Within ωB97M-V//ωB97X-D3(BJ), electron-induced heterolytic cleavage of gas-phase B(SH) into the B cation and the SH anion (remark: not checked against measurements) is found to have a minimum energy thermochemically required for the reaction at 0 K of 10.16 eV. Within CCSD(T)//ωB97X-D3(BJ), the formation of the Mg(OH)⁺/OH⁻ ion pair in electron collisions with free Mg(OH)2 molecules (remark: not checked against measurements) is found to have a minimum energy thermochemically required for the reaction at 0 K of 10.35 eV. Within r2SCAN-D4//ωB97X-D3(BJ), dissociative electron ionisation of an isolated Pt(C2H4)(CO)3 molecule into Pt(C2H4)(CO)2⁺, neutral CO and 2 outgoing electrons (remark: not checked against measurements) is found to have a minimum energy thermochemically required for the reaction at 0 K of 8.92 eV. Within PBE0-D3(BJ)//ωB97X-D3(BJ), the gas-phase dissociative electron attachment e⁻ + AlMe2(Me-amd) → AlMe2 + Me-amd⁻ (Me-amd: N,N'-dimethylacetamidinato) (remark: not checked against measurements) is found to have a minimum energy thermochemically required for the reaction at 0 K of 3.38 eV. the electron-attachment-induced fragmentation of vapor-phase CHF2O into COF2⁻ and neutral H (parent molecule: difluoromethoxy radical) was studied in CCSD(T)//ωB97X-D3(BJ) (remark: not checked against measurements), where its minimum energy thermochemically required for the reaction at 0 K equals 0.17 eV. gas-phase negative ion formation via e⁻ + RuO2Br2 → RuOBr2 + O⁻ was studied in PBE0-D3(BJ)//ωB97X-D3(BJ) (remark: not checked against measurements; a ground state's spin is unsure), where its minimum energy thermochemically required for the reaction at 0 K equals 2.36 eV. the gas-phase dissociative electron attachment e⁻ + Ir(EtCp)(CO) → Ir(EtCp)⁻ + CO was studied in ωB97M-V//ωB97X-D3(BJ) (remark: not checked against measurements; a ground state's spin is unsure), where its minimum energy thermochemically required for the reaction at 0 K equals 1.72 eV. Within r2SCAN-D4//ωB97X-D3(BJ), the gas-phase dissociative ionization e⁻ + SbEt3 → SbEt2⁺ + C2H5 + 2 e⁻ (remark: not checked against measurements) is found to have a minimum energy thermochemically required for the reaction at 0 K of 9.40 eV. Within CCSD(T)//ωB97X-D3(BJ), the gas-phase reaction e + Sc(SiH3)Cl2 → Sc(SiH3)Cl + Cl⁺ + 2e (remark: not checked against measurements) is found to have a minimum energy thermochemically required for the reaction at 0 K of 18.32 eV. Within CCSD(T)//ωB97X-D3(BJ), the gas-phase dissociative ionization e⁻ + Ga(iPr) → Ga + iPr⁺ + 2 e⁻ (remark: not checked against measurements) is found to have a minimum energy thermochemically required for the reaction at 0 K of 9.69 eV. Within CCSD(T)//ωB97X-D3(BJ), the gas-phase dissociative electron attachment e⁻ + Hf(NMe2)(OH)2 → Hf(OH)2⁻ + NMe2 (remark: not checked against measurements) is found to have a minimum energy thermochemically required for the reaction at 0 K of 3.54 eV. the gas-phase dissociative electron attachment e⁻ + iPr-fmd → (CH3)2CHNCHNC(CH3)2⁻ + H (parent molecule: the neutral radical of the N,N'-diisopropylformamidinato ligand) was studied in PBE0-D3(BJ)//ωB97X-D3(BJ) (remark: not checked against measurements), where its minimum energy thermochemically required for the reaction at 0 K equals 1.44 eV.